orthorhombic AlY3Te4Se2 in Cmc21, temperature: 300 by r2SCAN+rVV10 -> c-axis lattice thermal conductivity at 300 K from the Boltzmann transport equation with r2SCAN 2.68 W m⁻¹ K⁻¹